Calculated properties

Ti3IrO [Cmcm], (110) surface, 11.4 Å film by GGA-PBEsol (remark: doubtful: the cells may differ in a second way, such as a distortion that only some of them made, so their differences needn't come from the stated change) -> surface energy σ 2.31 J/m2
Au3 Hf2(110) slab [I4/mmm, #139], film thickness 9.8 Å by r²SCAN -> work function φ 4.44 eV
Cr1 Ge2 Li1 O6(001) slab [C2/c, #15], film thickness 10.2 Å by r²SCAN -> maximum local spin moment 2.501 μ_B
Bi4 In5 Sn2 [P2/m, #10], neutral vacant In site (site 2 of 3), 33-atom cell, chemical potentials of the pure elements by HSE (remark: doubtful: it includes the strain energy of another functional's geometry) -> formation enthalpy 0.02 eV
Mo3 N6 Ti1 Zr2 [P312, #149], P replacing N, substituted fraction x = 1/18 by r²SCAN (remark: doubtful: the cells may differ in a second way, such as a distortion that only some of them made, so their differences needn't come from the stated change) -> length of lattice vector a 5.159 Å, unit-cell parameter c 5.739 Å, ⟨dNN⟩ (dopant site, 6-fold coordination) 2.396 Å, relative variation of the volume per atom 3.571 %
Ba1 Ga2 Mg5(010) slab [Immm, #71], film thickness 12.2 Å by LDA (remark: doubtful: it includes the strain energy of another functional's geometry) -> surface energy σ 0.79 J/m2
Co1 Fe6 Si1 [P4/mmm, #123], neutral vacant Si site, 32-atom simulation cell by GGA-PBEsol -> electronic DOS in a window of about ±0.4 eV centered on the Fermi energy 0.884 states/eV per atom, spin polarization near the Fermi level -12.73 %, net spin magnetization integrated over the cell 59.59 μ_B, maximum local spin moment 2.417 μ_B
Cu3Ta2O8 [P-1] by r²SCAN (remark: not the ground state) -> Voigt–Reuss–Hill shear modulus 56.80 GPa, E_Hill 148.1 GPa, maximum local spin moment 0.690 μ_B, Poisson's ratio from the Hill-averaged bulk and shear moduli 0.304, aggregate compressional wave velocity VP 5.172 km/s, aggregate shear-wave velocity VS 2.746 km/s
Ir1 Nb2 Si2(100) slab [P4/mbm, #127], film thickness 6.1 Å by r²SCAN -> work function φ 4.51 eV
Rh3 V2(001) slab [Immm, #71], film thickness 20.6 Å by HSE -> theoretical VBM–CBM gap 0.00 eV
HfZrTiSnS8 [P2/m] by r2SCAN+rVV10 -> cell volume per atom 21.9 Å^3/atom
Ca1 Hf2 N4 Zn1 [Cmcm, #63], Lu replacing Ca, substituted fraction x = 1/4 by r²SCAN -> energy of substitution -0.40 eV
Cu7 Ni1 Zn4 [P-1, #2], Fe replacing Cu (next to 7 Cu, 2 Ni and 3 Zn), substituted fraction x = 1/14 by r²SCAN -> length of lattice vector a 4.477 Å, cell length b 5.114 Å, unit-cell parameter c 6.790 Å, ⟨dNN⟩ (dopant site, 12-fold coordination) 2.564 Å, relative variation of the volume per atom 0.431 %
K2VBr6 [Fm-3m], (111) surface, 11.7 Å film by GGA-PBEsol -> total magnetic moment per atom 0.11 Bohr magnetons per atom
TaSn2 [I4/mcm], (101) surface, 6.5 Å film by r²SCAN (remark: doubtful: the cells may differ in a second way, such as a distortion that only some of them made, so their differences needn't come from the stated change) -> surface energy σ 1.06 J/m2
Al1 Au2 Zr1(110) slab [Fm-3m, #225], film thickness 7.0 Å by optPBE-vdW -> work function φ 4.46 eV